Within HSE06 (relaxed in HSE06), interstitial H in amorphous InGaZnO4 of low density (5.53 g/cm³) (168-atom sample no. 5, Fermi level at the conduction band minimum, against ½H2) (remark: a learned potential made the glass; the activation energy is too high, to judge by measurements) is found to have an E_form,min + E_mig (long-range), charge +1 of 0.30 eV.

Within HISS, the self-trapped-hole peroxide state (q = +2) in a-In-Ga-Zn-O with In:Ga:Zn = 2:1:1 (on atoms within a few Å of an O site at the VBM, initial bond lengths O–Zn 1.98 Å and O–In 2.15, 2.17, 2.32 Å) (remark: a learned potential made the glass; not checked against measurements, and a related check on crystals missed; a single hole may be bound too weakly; one site in one model; a lower form of another sort isn't counted) is found to have an effective correlation energy U_eff of -1.21 eV.